[r²SCAN] Hf4Zr3N8 (C2/m), dilute As solute: heat of solution of As on N's site = 2.17 eV, heat of solution of As on N's site at saturation = 2.25 eV, change of volume by one atom of As on N's site = 11.2 Å³
[r²SCAN] Ti4HfN6 (#63), dilute As impurity: heat of solution of As on N's site = 4.87 eV, heat of solution of As on N's site at saturation = 4.87 eV, change of volume by one atom of As on N's site = 13.8 Å³